An O vacancy (charge +1; the missing O was bonded to 5 Zn; nearest metals Zn at 2.2 Å, Zn at 2.2 Å, Zn at 2.3 Å, Zn at 2.4 Å and Zn at 2.7 Å) in gallium zinc oxide (amorphous, 1 Ga per 5 Zn) was studied in HSE06 on r²SCAN geometries (remark: not checked against measurements; a learned potential made the glass; it may ionize in a larger cell; this form is never the stable one in HSE06), where its rms width of the whole ESR spectrum from In, Ga and H hyperfine coupling equals 2.1 mT, its standard deviation of the full EPR spectrum due to In, Ga and H hyperfine splittings excluding the largest-contributing nucleus equals 1.1 mT and its participation ratio P of the spin distribution (~150-atom cell, whole cell = 1) equals 0.070. Interstitial H (charge 0; as H on metal; nearest metals Zn at 1.9 Å, Zn at 1.9 Å, In at 2.8 Å, In at 3.0 Å and Ga at 3.2 Å) in amorphous 2:3:1 indium-gallium-zinc oxide was studied in LAK on r²SCAN geometries (remark: not checked against measurements; a learned potential made the glass; this form is never the stable one in HSE06), where its rms width of the whole ESR spectrum from In, Ga and H hyperfine coupling equals 14.8 mT, its standard deviation of the full EPR spectrum due to In, Ga and H hyperfine splittings excluding the largest-contributing nucleus equals 7.0 mT and its participation ratio P of the spin distribution (~170-atom cell, whole cell = 1) equals 0.058.